We ran r2SCAN on GaN (gallium nitride) (P6<sub>3</sub>mc) (wurtzite, equibiaxial tensile strain in the (11-20) plane, out-of-plane stress relaxed) (remark: past the first instability in r2SCAN) and found that its Ga-N bond length (most elongated bond) under a biaxial strain of 14% is 2.255 Å, its Ga-N bond length (most elongated bond) under a biaxial strain of 16% is 2.319 Å and its Ga-N bond length (most elongated bond) under a biaxial strain of 18% is 2.396 Å.